r²SCAN run on amorphous InGaZnO4 (cooled at 3 K/ps), Zn atom (bonded to 4 O; 3.80 Å from the defect) at an O vacancy (charge +2; the missing O was bonded to 2 In, 1 Ga and 1 Zn; nearest metals In at 2.4 Å, In at 2.5 Å, Zn at 2.5 Å, Ga at 2.9 Å and Ga at 3.4 Å) (remark: such values missed their lab check; a learned potential made the glass) finished: ⁶⁷Zn quadrupole coupling constant (C_Q) = 19.5 MHz, asymmetry ηQ of the quadrupole coupling tensor = 0.02
transition-state theory on PBE0-D3(BJ) run on gas-phase reaction IrBr3 + NH3 → IrBr2(NH2) + HBr (remark: not checked against measurements; a ground state's spin is unsure; the products need a change of spin; the barrier from the reactants' complex may be much higher) finished: common logarithm of the pseudo-unimolecular rate constant in s⁻¹ at 200 °C with the co-reactant at 100 Pa = -0.2, common logarithm of the pseudo-unimolecular rate constant in s⁻¹ at 300 °C with the co-reactant at 100 Pa = 0.4, common logarithm of the pseudo-unimolecular rate constant in s⁻¹ at 400 °C with the co-reactant at 100 Pa = 0.8